the (010) S1 Se5 Sn6 surface (C2/m, No. 12) (6.3 Å thick) was studied in HSE, where its work function equals 4.55 eV.
the (100) Al1 Mg1 Pt2 surface (I4/mmm, No. 139) (10.2 Å thick) was studied in r²SCAN+rVV10, where its work function equals 4.56 eV.
Within r²SCAN+D3(BJ)-ATM, As on the Se site in a sheet of Se1 Te1 Zr1 (substitution level 1/12) (remark: doubtful) is found to have a work function of 5.40 eV.
Within GGA-PBEsol, the (110) Al1 Pd2 Sb1 Zr2 surface (I-42d, No. 122) (11.0 Å thick) is found to have a work function of 3.93 eV.
Within r²SCAN, the (110) Ni1 Pt1 W1 surface (I4mm, No. 107) (7.7 Å thick) is found to have a work function of 4.87 eV.
the (11-20) Be6 Ni1 Zn1 surface (R-3m, No. 166) (7.3 Å thick) was studied in GGA-PBEsol, where its work function equals 5.02 eV.
Within optB86b-vdW, the (001) Bi1 Ni1 Se1 surface (P2_13, No. 198) (12.3 Å thick) is found to have a work function of 4.53 eV.
Within HSE, the (010) Al2 Ge2 Sr3 surface (Immm, No. 71) (4.8 Å thick) is found to have a work function of 2.52 eV.
Within GGA-PBEsol, the (11-20) Ni1 O3 Pt1 surface (R-3, No. 148) (5.1 Å thick) (remark: not the ground state; doubtful) is found to have a work function of 6.57 eV.
the (110) Fe2 Rh1 Zr3 surface (P4/mmm, No. 123) (9.0 Å thick) was studied in HSE (remark: doubtful), where its work function equals 3.99 eV.
the (100) Mg8 Pd2 Sn3 surface (Cmmm, No. 65) (13.0 Å thick) was studied in r²SCAN+rVV10, where its work function equals 3.95 eV.
Within GGA-PBEsol, the (101) Hf1 Mn2 Ti3 surface (P4/mmm, No. 123) (11.4 Å thick) is found to have a work function of 3.87 eV.